## gaseous triethylarsine (AsEt3), As atom (bonded to 3 C), isolated-molecule calculation
r2SCAN+rVV10 results
distance from As to its nearest bonded C neighbour: 1.98 angstrom
max. As-C bond distance: 1.99 angstrom